Computed values

Q: What does r2SCAN+rVV10//rev-vdW-DF2 give for the reaction cyclo[CH(SiH3)CHCHCHCH]* → cyclo[CH(SiH2)CHCHCHCH]* + H* on Si-terminated hexagonal MoSi2(10-11) (remark: not checked against measurements)?
A: The reaction energy for separately adsorbed reactants and products is -1.15 eV.

Task: estimate the a mean-field microkinetic model on r2SCAN+rVV10//rev-vdW-DF2 (worse than guessing on published processes) result for thermal ALD of TiAl on Al-terminated γ-TiAl(110) from TiI4, then AlI3, then H2 (doses: 10 Pa for 2 s then 100 Pa for 10 s then 100 Pa for 10 s, with 5 s purges) (remark: this model missed its lab check; saturation is unsure, as dense layers rebuild the surface; the slab's lower magnetic state isn't used; no growth of TiAl; that may be false, as this functional puts deposition too far uphill; not yet steady).
Answer: net growth per cycle (GPC) of Al at 100 °C 0.0099 atoms/nm² and net growth per cycle (GPC) of Ti at 100 °C -0.0080 atoms/nm²